Simulation summary

r2SCAN run on MgCa2N (space group P6_3/mmc) finished: formation energy per atom = -0.6 eV/atom
r2SCAN run on Ru2ScSi2 (space group Pbcm) finished: formation energy per atom = -0.9 eV/atom